monoclinic hafnium oxide, Si substitutional on Hf paired with a Ba substitutional on Hf, charge -2, atom: Ba with 9 O at 2.38 to 3.36 Å, part of the defect by r2SCAN → ground-state Bader charge of Ba 1.57 e
Al(CH₃)₃Cl* + MoCl₄* → Al(CH₃)₂Cl* + Mo(CH₃)Cl₄* on Mo(111) by rev-vdW-DF2 (remark: this method missed its lab check; the path may rise further; the barrier may be far too high, as the path may not begin at the reactant's lowest pose; only an estimate, as no saddle converged; further bonds break past the saddle) → activation energy relative to the separately adsorbed reactants 0.58 eV
bare Cu2O(111), band of the Cu-O stretch of O bonded to three Cu and Hf (mixed with the antisymmetric Hf-O stretch of O bonded to three Cu and Hf; the lower in wavenumber of 2 such; one mode per cell) at the reacting site after the step HfCl4 → HfCl3* + Cl*, 1.2 nm² cell by r2SCAN+rVV10 (remark: another termination may be more stable; the product may have lower forms) → average length of the stretching bonds 1.907 angstrom, Cartesian IFC between the bonded atoms in the bond direction 7.7 eV/Å², contribution of the assigned motion to the band 51 %
reaction of [Zn(H₂O)₆]²⁺ with C₆H₈N₃O₂⁻ in water to give [Zn(C₆H₈N₃O₂)(H₂O)₃]⁺ and 3 H₂O, ligand, in any protonation state: L-histidinate by r2SCAN-D4/SMD//B3LYP-D4 with 12 explicit outer waters (remark: the same calculation in ωB97M-V/SMD missed its lab check; the method's mean absolute error on like measurements is 2.9 log units) → log10 K_assoc at T = 25 °C 10.4